1. Bi4Sn4AuPd (space group C2), SL with (m, n) = (1, 1): r²SCAN mean atomic volume 27.1 Å^3/atom
2. Sn2ZrRuO6 (space group R3m): r²SCAN magnetic moment 0.20 μ_B/atom
3. Sn3HfS8 (space group R-3m): PBEsol formation energy from the elements -0.67 eV per atom
4. RhCu3N (space group Pm-3m): PBEsol (remark: doubtful) D(E) averaged from about 0.4 eV below to about 0.4 eV above EF 0.661 states/eV per atom
5. WMoSe2S2 (space group P3m1), 4 + 4 superlattice: GFN1-xTB (tight binding) (remark: doubtful: it relaxed to a cell whose proportions differ from the given one's by over 8%) mean atomic volume 18.2 Å^3/atom
6. RbLiSe (space group P4/nmm): PET-OMat-S (machine-learned potential) mean atomic volume 27.2 Å^3/atom
7. Au6ScMg (space group P-3m1), SL with (m, n) = (2, 2): MACE-MPA-0 (machine-learned potential) Hill-averaged shear modulus GH 29.83 GPa, polycrystalline Young's modulus (Hill) 82.02 GPa, Poisson's ratio (Voigt–Reuss–Hill average) 0.375, longitudinal wave velocity of the polycrystalline aggregate 3.228 km s⁻¹, isotropic aggregate VS 1.446 km s⁻¹, θD^el 184.6 K
8. Al2IrCo (space group P4/mmm): PBEsol mean atomic volume 12.5 Å^3/atom
9. PbBr2, sheet, parallel bilayer, Br-on-Pb stacking: optB88-vdW E_vac − E_CBM 4.41 eV
10. TaSTe, sheet: PW91 D(E) averaged from about 0.2 eV below to about 0.2 eV above EF 0.780 states/eV per atom
11. Pt3Se4Te2, sheet, parallel bilayer, Se-on-Te stacking: LDA (remark: doubtful) D(E) averaged from about 0.2 eV below to about 0.2 eV above EF 0.286 states/eV per atom
12. BiSbSe3, sheet, 2L, θ = 180°, Se atop Se: LDA (remark: doubtful: it includes the strain energy of another functional's geometry) bilayer E_bind per unit area 0.110 J/m^2
13. RhNiPt3CoFe2 (space group Pm), SL with (m, n) = (2, 2): PBE mean atomic volume 13.5 Å^3/atom
14. WTe2, sheet, bilayer, 0° twist, Te atop Te: r²SCAN E_vac − E_CBM 3.61 eV
15. GaAlSc2O6 (space group R3): PBE (remark: doubtful) orientationally averaged effective hole mass (harmonic average) 1.325 m₀
16. Co2CaSrO4 (space group P4/mmm), SL with (m, n) = (2, 2): WC (remark: doubtful: it includes the strain energy of another functional's geometry) formation energy from the elements -1.91 eV per atom
17. WMnSrBaO6 (space group F-43m), SL with (m, n) = (1, 1): PBEsol formation energy from the elements -2.52 eV per atom
18. rock salt HfN: PBEsol (remark: doubtful) formation energy from the elements -1.89 eV per atom [measured: formation enthalpy -373.6 kJ/mol (cubic, 298 K)]
19. VNbSc2Si4 (space group Pm), SL with (m, n) = (1, 1): PET-OMAD-S (machine-learned potential) Hill-averaged shear modulus GH 83.45 GPa, polycrystalline Young's modulus (Hill) 207.4 GPa, highest Γ-point phonon frequency of the simulation cell 428.2 cm^-1
20. HgCdMgTe3 (space group Imm2): r²SCAN length of lattice vector a 4.637 Å, b-axis lattice constant 4.637 Å, c-axis lattice parameter 19.44 Å, density 5.721 g/cm³, mean nearest-neighbor separation 2.818 Å, avg. distance from Cd to its 4 NNs 2.841 Å
21. GeBiSbTe4, sheet: r2SCAN+rVV10 (remark: doubtful: it includes the strain energy of another functional's geometry) formation energy from the elements -0.09 eV per atom
22. VMgAs2 (space group P63/mmc): PBE D(E) averaged from about 0.4 eV below to about 0.4 eV above EF 0.403 states/eV per atom, spin polarization P close to the Fermi level -13.39 %, largest local spin magnetic moment μ_spin 0.833 Bohr magnetons
23. WMoGe2Si2 (space group P4mm), SL with (m, n) = (1, 1): PET-OMAD-S (machine-learned potential) formation energy from the elements -0.31 eV per atom
24. GaInS2, sheet, bilayer, 180° twist, S on top of In: HSE06 calculated bandgap energy 2.40 eV
25. Zn2PBr (space group P3m1): PET-OMat-S+D3(BJ) (machine-learned potential) formation energy from the elements -0.42 eV per atom
26. MoS2, sheet, bilayer, 0° twist, S atop S: HSE06 E_vac − E_CBM 4.01 eV
27. Ni3Mo (space group Pmmn): PBEsol D(E) averaged from about 0.4 eV below to about 0.4 eV above EF 0.844 states/eV per atom
28. LaBiTe2F2 (space group P3m1), 1 + 1 superlattice: r²SCAN density 6.441 g/cm³, mean nearest-neighbor separation 2.729 Å, length of lattice vector a 4.291 Å, c-axis lattice parameter 10.37 Å, avg. distance from Bi to its 3 NNs 2.538 Å, avg. distance from La to its 3 NNs 2.548 Å
29. Ni3CuFeY (space group P-6m2): LDA (VWN) magnetic moment 0.52 μ_B/atom
30. Sn2SSe (space group Pmn21): rVV10 formation energy from the elements -0.54 eV per atom
31. WTaS2Se2 (space group Pm): rev-vdW-DF2 D(E) averaged from about 0.4 eV below to about 0.4 eV above EF 0.420 states/eV per atom
32. MoWCSi (space group P3m1): PBEsol formation energy from the elements -0.11 eV per atom